DFT results

| Crystal | Space group | System | Method | Result |
|---|---|---|---|---|
| In3P2As | Cc | - | PET-OMat-S+D3(BJ) (machine-learned potential) | incompressibility 61 GPa |
| TiCrAlC | P3m1 | at 6 GPa | PBEsol | cell length a 2.888 angstrom; cell length c 25.94 angstrom; theoretical density 4.922 g/cm^3; average nearest-neighbor distance 2.155 angstrom; distance from aluminum to the closest atom in its first coordination shell 2.621 angstrom; longest Al–neighbour distance in the first coordination sphere 2.888 angstrom |